DFT-HSE06 gives a Si dangling bond (backed by three Si) near the interface of SiO2 on Si(001) under 1.5% biaxial compression (at a depth of 0.9 Å in the Si from interface 2) (remark: one site in one model; this method failed its lab check) a transition level above valence band of Si (0/-1) of 0.80 eV, a transition level below conduction band of Si (0/-1) of 0.15 eV, a transition level above valence band of amorphous SiO2 (0/-1) of 4.98 eV and a transition level below conduction band of amorphous SiO2 (0/-1) of 2.50 eV.